Simulation summary

[LAK on r2SCAN geometries] c-SrTiO3:Ce (Pm-3m) with Ce_Ti on 12.5% of Ti sites, 2.1×10²¹ cm⁻³, periodic neutral impurities, r2SCAN lattice of the undoped host, spin-orbit coupling neglected (remark: not checked against measurements; forms that distort the whole host were lower): mean energy of the Ce f level in the conduction band (above the valence band edge) = 4.07 eV, bottom of the Ce f level in the conduction band (above the valence band edge) = 3.44 eV, top of the Ce f level in the conduction band (above the valence band edge) = 5.02 eV, filling of the Ce f level in the conduction band = 0.0 %, share on Ce of the Ce f level in the conduction band = 62 %